monoclinic gallium oxide, Mg dopant on a Ga site (MgGa), Ga sublattice position coordinated by 6 O atoms, mean separation 2.00 Å, total spin magnetization 1 μB (charge state 0), 0 μB (charge state -1); r²SCAN + one-dimensional multiphonon theory with HSE06 coupling (remark: the host also self-traps holes; this level is far from its measurements; from an extrapolated curve; near or past the s-wave limit, so it only shows fast capture; such values missed their lab check badly, and real capture can be far faster); hole-capture cross section of the -1 charge state at 300 K, direct multiphonon process: 2.2e-13 cm²
gaseous BCl2(NMe3)⁻, singlet, in loosely held pieces, anion of: dichloro(trimethylamine)boron; ωB97X-D3(BJ); Hirshfeld charge on B: -0.27 e; lowest Hirshfeld partial charge on any Cl atom: -0.31 e; most positive Hirshfeld charge on a single Cl atom: -0.30 e
Cu(110) slab, initially bare, with Br surface coverage of 2.8 atoms per square nanometre, removal of one surface atom as CuBr(g), 0.72 nm^2 surface supercell; r²SCAN+rVV10 (remark: not checked against measurements; an upper bound); energy required for removal at the least strongly held site found, any ligands being taken from the surface: 4.46 eV
orthorhombic HfSi2 (hafnium disilicide) (Cmcm), randomly placed Hf vacancies, concentration 18% on the hafnium sublattice, 5.9 per 100 sites overall; r²SCAN on PBEsol geometries; approx. Hf share of PDOS(E_F): 58 %; approx. Si share of PDOS(E_F): 42 %
hydroxylated monoclinic ZrO2(-111), with 4.5 bridging OH per nm², band of the Si-O stretch of O bonded to Si and two Zr (mixed with the skeletal bend at Si bonded to three C and O; one mode per cell) at the reacting site after the step O-H* + SiMe3(NMe2) → O-SiMe3* + HNMe2, 1.3 nm² cell; r²SCAN+rVV10 (remark: the product may have lower forms); bond length averaged over the stretching bonds: 1.654 Å; interatomic force constant along the bond axis, from the Cartesian Hessian: 21.6 eV/Å²; relative contribution of the named vibration to the band: 57 %
gaseous dichloro(methyl)aluminium (AlMeCl2), C atom (bonded to 3 H and Al), isolated molecule; r²SCAN on r²SCAN+rVV10 geometries; C Bader charge (ground state): -0.69 e; Bader charge of C with the core hole (hole charge included): -1.39 e
Si substituting for Cu at the (101)[010] symmetric tilt grain boundary in θ-CuAl2, 1.08 solute atoms per nm²; r²SCAN + Landauer transport (remark: this method missed its lab check on pure metals' clean boundaries; a lower structure of the clean boundary exists; the solute hardly binds there; the solute's site lies off the boundary plane; may not be converged); excess specific resistance relative to the clean boundary: 0.072 fΩ m²; Sharvin-corrected specific resistance: 0.741 fΩ m²; electron reflection coefficient R (mean): 42.0 %; G/A (Landauer): 0.5665 ×10¹⁵ S/m²
polar o-HfO2 with 3.12% of the cations replaced by Ca and 1.56% of the O sites left vacant as compensation, Hf31CaO63 SQS (one configuration), (111) film strained biaxially by +1%, collective polarization reversal, anions crossing the cation planes, Pbcm-mediated; r²SCAN+rVV10; mean anion shift relative to the cation sublattice: 0.715 Å; average effective charge carried by an anion during switching: -2.03 e
surface-hydroxylated alpha-Al2O3(0001) with bridged OH groups at an areal density of 15.3 nm⁻², ordered monolayer of the aminosilane C22H49NSi (O-H* + R-SiMe2(NMe2) → O-SiMe2R* + HNMe2, R = octadecyl), 2-molecule cell, 2.04 molecules/nm²; optB88-vdW on rev-vdW-DF2 geometries (remark: not checked against measurements); ΔE_rxn per molecule (vs uncoated surface + gas, negative if favourable): -2.22 eV
non-crystalline In–Ga–Zn oxide with [In]:[Ga]:[Zn] = 3:1:1, O atom (bonded to 4 In; to 3 In without the defect; 3.36 Å from the defect) at interstitial H (charge -1; as a hydroxyl; nearest metals In at 2.7 Å, In at 2.8 Å, In at 2.9 Å, Ga at 2.9 Å and Zn at 3.1 Å); HSE06 on r²SCAN geometries (remark: such values missed their lab check; a learned potential made the glass; it may ionize in a larger cell; metals trap two of the electrons, and in HSE06 such forms are almost never as stable as charge +1; includes a lasting rearrangement of the glass); nuclear quadrupole coupling constant C_Q of ¹⁷O: -2.19 MHz
gaseous Ir(EtCp)(CO)2, name: dicarbonyl(ethylcyclopentadienyl)iridium; PBE0-D3(BJ)//ωB97X-D3(BJ) (remark: not checked against measurements); vertical ionization potential: 7.43 eV; IE_ad: 7.21 eV; EA_adiab: 0.20 eV; anion vertical detachment energy: 1.14 eV
Rh (Fm-3m), Br trapped at a vacancy, Br next to 12 Rh, including the vacancy's formation, Br taken from HBr with release of H2; r2SCAN meta-GGA (remark: not checked against measurements); energy of solution ΔE_sol (ZPE not included): 3.43 eV; solution energy E_sol including zero-point energy: 3.41 eV
α-cristobalite SiO2(101) with 2.4 OSiMe3 and 2.4 OH per nm², O atom (in O2; bonded to O, and to Si of the surface) of reacted O2 (turned into CH3O2 (with CH3 from the slab, on Si)), coverage 0.61 per nm²; PBEsol ΔSCF on r²SCAN+rVV10 geometries (remark: not checked against measurements; one of several forms of this termination; other products may be lower; less sure, as electrons probably drifted into a level that the hole pulls down); ΔE_B(O 1s) relative to O bound to 2 H in H2O(g): -1.93 eV
F-covered Si(110) with one adatom bound to each topmost Si, etch step (*Si)SiF3 → *SiF + SiF2(g) (SiF2 leaving; once the site has reacted with 2 F2), supercell cross-section 1.25 nm²; HSE06-D3(BJ)//r²SCAN+rVV10 (remark: r2SCAN+rVV10 missed its lab check on desorption; may include the relief of strain in an etched pit); reaction energy for infinitely separated products: 1.17 eV; desorption energy of the gas-phase product: 0.23 eV
the aqueous cleavage of the Si-N bond of Si(NH2)3-NH2 (a cluster model of silicon nitride) by OH⁻, 3 further explicit waters, etchant at 1 mol/L, associative path; PBE0-D3(BJ)/SMD//B3LYP-D4 (remark: this method missed its lab check; in ωB97M-V/SMD it lies below a neighboring minimum, so is no barrier from that side); ΔG‡ for Si-N cleavage with H transfer via TS3 measured from the separated reactants at 25 °C: 30.3 kJ mol⁻¹
clean Ru(0001), reaction Ru(dmbd)(CO)3 → Ru(dmbd)(CO)2* + CO* (Ru(dmbd)(CO)3 = tricarbonyl(2,3-dimethylbutadiene)ruthenium) at a full inhibitor layer of acetylacetone (enol) (bound by Hacac → C5H7O2* + ½ H2; 2.5 per nm²), 1.57 nm² surface unit cell, gas-phase pressure of 10 Pa; transition-state theory on optB88-vdW//r²SCAN+rVV10 (remark: not checked against measurements; from a constrained structure, not a true saddle; the inhibitors move aside, over an unknown barrier; the top may be a constrained point on the way into the layer; with estimated vibrations); decadic logarithm of the rate coefficient in s⁻¹ for reaction out of the adsorbed state at 250 °C: -4.8
gaseous IrH, name: iridium monohydride; ωB97M-V//ωB97X-D3(BJ); spin multiplicity of the ground state: 3
the reaction Zn(C2H5)2* → Zn(C2H5)* + C2H5* on Ir(111) precovered with 11.6 F per nm², 1.03 nm² cell; r²SCAN+rVV10//rev-vdW-DF2 (remark: the same calculation in rev-vdW-DF2 missed its lab check on clean surfaces' barriers; a reactant or product has no intact minimum; further bonds break past the saddle); TS energy vs. gas-phase reactant: -3.39 eV
Fe single atom on suspended monolayer h-BN with a single V_N defect, adatom arriving from the upper side, at its relaxed position, 71-atom periodic layer; HSE06+rVV10 on r²SCAN+rVV10 geometries; energy of the highest occupied state referenced to the atom-side vacuum level: -4.25 eV; LUMO energy referenced to vacuum at the atom-bearing face: -2.44 eV
gaseous Zn(OH)(hfac), name: (hexafluoroacetylacetonato)(hydroxo)zinc; B2GP-PLYP-D3(BJ)//ωB97X-D3(BJ) (remark: not checked against measurements); vertical ionization potential: 10.46 eV; IE_ad: 9.96 eV; VEA: 1.42 eV; EA_adiab: 1.95 eV; anion vertical detachment energy: 2.36 eV
pseudomorphic Re on Ti(0001), 3 monolayers; r²SCAN+rVV10 (remark: the slab's magnetism may be an artefact); work function Φ: 4.93 eV; closest film–substrate contact to Ti, first film layer: 2.56 Å; absolute Hirshfeld spin moment per atom of the top layer: 0.00 μB; d-band center (ε_d) of the topmost layer relative to E_F: -0.51 eV
clean W(110), ordered monolayer of the thiol C7H8S (R-SH → RS* + ½ H2, R = benzyl), 2-molecule cell, 4.72 molecules/nm²; r²SCAN+rVV10 on rev-vdW-DF2 geometries (remark: not checked against measurements); ΔE_rxn per molecule (vs uncoated surface + gas, negative if favourable): -2.95 eV; work function of the bare surface: 5.02 eV
aqueous-phase conversion of Si(OSiH3)3(OP(O)(OH)2) and HF into SiF(OSiH3)2(OP(O)(OH)2) and SiH3(OH), solutes in molecular (undissociated) form, 1 M in pure water, implicit solvation only; DLPNO-CCSD(T)/CBS//B3LYP-D4 plus ωB97M-V/SMD solvation (remark: checked against only a few measurements; the continuum hydrates HF too weakly); ΔG of reaction (25 °C): -23.1 kJ mol⁻¹
non-crystalline In–Ga–Zn oxide with [In]:[Ga]:[Zn] = 1:1:4, Zn atom (bonded to 4 O; 3.27 Å from the defect) at an O vacancy holding one H (charge +1; as H on metal; the missing O was bonded to 1 Ga and 2 Zn; nearest metals Zn at 1.9 Å, Ga at 1.9 Å, Zn at 2.3 Å, Zn at 3.5 Å and In at 3.6 Å); HSE06 on r²SCAN geometries (remark: such values missed their lab check; a learned potential made the glass; the sign means little, as η is near 1); ⁶⁷Zn NMR quadrupolar coupling parameter C_Q: 12.2 MHz